Within r2SCAN meta-GGA, Ga_Si (site 3 of 4) in tetragonal SnSi₇ (P4̄m2) (1-in-28 replacement) (remark: doubtful: it includes the strain energy of another functional's geometry) is found to have a substitution energy of 0.43 eV.
tetragonal Al₂NiCo (110) (P4/mmm) (5.9 Å thick film) was studied in PET-OMat-S (machine-learned potential), where its surface energy γ equals 1.77 J/m2.
Within DFT-LDA, orthorhombic Ce₂SiGe (Pmn2₁) is found to have a ΔHf of -0.60 eV atom⁻¹.
Within DFT-LDA, hexagonal Cr₂SbTe (112̄0) (P6̄m2) (6.0 Å thick film) is found to have a net magnetic moment μ of 1.58 μ_B/atom.